Computed values

crystal; symmetry; functional; result
SrPb3I2Br6; C2/m; r²SCAN+rVV10; "mean Bader charge (Sr) 1.59 e; mean Bader charge (Pb) 1.15 e; mean Bader charge (I) -0.50 e; mean Bader charge (Br) -0.67 e"
C17H13N3OS; P21/m; r²SCAN+rVV10; "mean Bader charge (C) 0.21 e; mean Bader charge (H) 0.08 e; mean Bader charge (O) -1.11 e; mean Bader charge (N) -1.27 e; mean Bader charge (S) 0.40 e"
fcc ScH2; -; r2SCAN; "mean Bader charge (Sc) 1.65 e; mean Bader charge (H) -0.82 e"
Ni2 Pt1 Ta1; I-4m2, #119; r2SCAN; "mean Bader charge (Ta) 1.56 e; mean Bader charge (Ni) -0.20 e; mean Bader charge (Pt) -1.15 e"
N6 Sc3 Ti1 Zr2; C2/m, #12; r2SCAN; "mean Bader charge (Sc) 1.80 e; mean Bader charge (Zr) 2.13 e; mean Bader charge (Ti) 1.83 e; mean Bader charge (N) -1.91 e"
LuFe6Ga6; Immm; r2SCAN; "mean Bader charge (Lu) 1.58 e; mean Bader charge (Fe) -0.10 e; mean Bader charge (Ga) -0.17 e"
Ir3 Sc2 Ti1; Cmmm, #65; r2SCAN; "mean Bader charge (Sc) 1.62 e; mean Bader charge (Ti) 1.61 e; mean Bader charge (Ir) -1.62 e"
Mg2 Pd3 Sb2; R3m, #160; r2SCAN; "mean Bader charge (Mg) 1.62 e; mean Bader charge (Pd) -0.94 e; mean Bader charge (Sb) -0.21 e"
Ca1 Ni1 S3 U1; Cmcm, #63; r2SCAN; "mean Bader charge (Ca) 1.53 e; mean Bader charge (Ni) 0.21 e; mean Bader charge (U) 1.94 e; mean Bader charge (S) -1.22 e"
Pr2NiCoO6; R-3; r²SCAN+U; "mean Bader charge (Pr) 2.22 e; mean Bader charge (Ni) 1.36 e; mean Bader charge (Co) 1.65 e; mean Bader charge (O) -1.24 e"
Ca2 Cs3 Np1 S6; C2/m, #12; r²SCAN+rVV10; "mean Bader charge (Cs) 0.78 e; mean Bader charge (Ca) 1.52 e; mean Bader charge (Np) 2.08 e; mean Bader charge (S) -1.25 e"
Ba2 N3 V1; Cmce, #64; r2SCAN; "mean Bader charge (Ba) 1.42 e; mean Bader charge (V) 1.88 e; mean Bader charge (N) -1.57 e"
Cu1 F6 Li2; Pnnm, #58; r2SCAN; "mean Bader charge (Li) 0.92 e; mean Bader charge (Cu) 1.83 e; mean Bader charge (F) -0.61 e"
La1 N7 Si4 Sr1; P63mc, #186; r2SCAN; "mean Bader charge (Sr) 1.58 e; mean Bader charge (La) 2.05 e; mean Bader charge (Si) 3.12 e; mean Bader charge (N) -2.30 e"
K2 Pb2 Se2 Te1; C2/m, #12; r²SCAN+rVV10; "mean Bader charge (K) 0.80 e; mean Bader charge (Pb) 0.77 e; mean Bader charge (Te) -1.10 e; mean Bader charge (Se) -1.02 e"
Al3 Sc1 Y2; P4/mmm, #123; r2SCAN; "mean Bader charge (Y) 1.32 e; mean Bader charge (Sc) 1.30 e; mean Bader charge (Al) -1.31 e"